W2VSe6 (Cm)
functional: vdW-DF-C09
N(E) within ~0.4 eV of EF: 0.397 states/eV per atom

TiV6Mn2 (C2/m), (100) surface, 17.6 Å thick
functional: r2SCAN
E_vac − EF: 4.11 eV

Cd3S2Te (P6_3mc), neutral vacant S site (Va_S) (site 2 of 2), 48-atom host supercell
functional: PBEsol
calculated energy gap between occupied and unoccupied states: 0.146 eV

ordered AgAlS0.5Se1.5 (C2), (100) surface, 10.8 Å thick
functional: MACE-MPA-0 (machine-learned potential)
surface energy γ: 0.62 J m⁻²

VPd5 (Cmmm), (010) surface, 22.8 Å thick
functional: r2SCAN
E_vac − EF: 4.75 eV

monazite-type bismuth(III) phosphate (P2_1/c), Si replacing P (Si_P), 25% Si doping
functional: r²SCAN+D4
total magnetic moment per cell: 0.957 μB
maximum spin magnetic moment on a single atom: 0.188 μB

Ba2Pt6GaAs (R-3m)
functional: PET-OMat-S (machine-learned potential)
elastic stiffness constant C44: 17.25 GPa
νH: 0.381
longitudinal sound speed in the polycrystalline material: 3.345 km s⁻¹
transverse sound velocity vt of the polycrystalline aggregate: 1.468 km s⁻¹
elastic-constant Debye temperature TD: 174.8 K

Ba3Hf2ZrP6 (C2/m)
functional: PBEsol
N(E) within ~0.4 eV of EF: 0.228 states/eV per atom
G_Hill: 45.19 GPa
VRH Young's modulus: 113.5 GPa
highest zone-center phonon frequency of the computed cell: 315.4 cm-1
enthalpy of mixing ΔH_mix from the R-3m end members BaZrP2 and BaHfP2: 0.347 meV/atom
νH: 0.256

orthorhombic zinc silicon nitride, Ru replacing Zn (Ru_Zn), 25% Ru doping
functional: r2SCAN
lattice constant a: 5.226 Å
unit cell dimension b: 6.411 Å
c-axis length: 5.009 Å
mean dopant–neighbour distance over the 4 closest atoms: 2.167 Å
volume change per atom: 2.071 %

Cs2NH5 (Cm), (010) surface, 10.9 Å film
functional: r2SCAN
surface energy γ: 0.16 J m⁻²

Fr5RbH2Cl4 (P3m1), distant dopant pair
functional: PBEsol
energy change ΔE on forming the pair from isolated defects: 0.025 eV

TiWRu3Co2Ni (I2_12_12_1)
functional: PBEsol
N(E) within ~0.4 eV of EF: 0.987 states/eV per atom
enthalpy of mixing ΔH_mix from the P-4m2 end members TiWRu3Co3 and TiWRu3Ni3: -2.902 meV/atom

Cd3Zn2Se2Te3 (Imm2), (010) surface, 8.7 Å film
functional: HISS
calculated minimum direct band gap: 2.303 eV

LaZrNi8B2 (P6/mmm), neutral Zr antisite on the Ni site (Zr_Ni) (6-fold site), 36-atom supercell, elemental reference states
functional: rMS-RPBEl
remark: doubtful: it includes the strain energy of another functional's geometry
formation energy: 0.23 eV

BaSrCuAsO (Pm)
functional: PBEsol
hole conductivity effective mass (directional harmonic mean): 0.313 m₀
G_Hill: 32.66 GPa
VRH Young's modulus: 82.64 GPa
highest zone-center phonon frequency of the computed cell: 426.9 cm-1
enthalpy of mixing ΔH_mix from the P21/m end members Ba2CuAsO and Sr2CuAsO: 9.435 meV/atom
νH: 0.265

Y4Se3O2 (C2/m), Te replacing Se (Te_Se) (6-fold site), 1 of 9 replaced
functional: PBEsol
N(E) within ~0.4 eV of EF: 0.332 states/eV per atom

SiGe (R3), neutral Ge vacancy (site 1 of 4), 48-atom cell, Si-rich
functional: LDA
remark: doubtful: it includes the strain energy of another functional's geometry
formation energy: 3.62 eV

NbPdZn2, (110) film, about 8 Å thick (on the ordered crystal's own axes), with Ta for the outermost Nb
functional: BLYP
E_vac − EF: 3.60 eV

ScNi8P2 (C2/m), (001) surface, 6.7 Å film
functional: r2SCAN
E_vac − EF: 4.61 eV

Ag2CuAl2 (R-3m)
functional: EAM (force field)
remark: without LO-TO splitting
maximum zone-center phonon frequency (no LO-TO splitting): 264 cm-1

Ni2Ge (P63/mmc), Mo substituting for Ge, 8.33% Mo
functional: r2SCAN
N(E) within ~0.4 eV of EF: 0.586 states/eV per atom

inverse Heusler Mn2CoAl, Zr replacing Al (Zr_Al), 1 of 8 replaced
functional: HSE06
remark: doubtful: the moment doesn't fit the electron count, so bands are partly filled on this k-mesh
calculated energy gap between occupied and unoccupied states: 0.000 eV
total magnetic moment per cell: 16.25 μB
maximum spin magnetic moment on a single atom: 3.781 μB

LaAg3Zn2 (P63/mmc)
functional: PET-OMAD-S (machine-learned potential)
remark: without LO-TO splitting
maximum zone-center phonon frequency (no LO-TO splitting): 165 cm-1

Eu3Cu2Zn2P4 (P-3m1), neutral P antisite on the Cu site (P_Cu), 33-atom host supercell
functional: PBEsol
N(E) within ~0.4 eV of EF: 1.590 states/eV per atom
degree of spin polarisation around EF: 89.99 %
total magnetic moment per cell: 62.38 μB
maximum spin magnetic moment on a single atom: 6.721 μB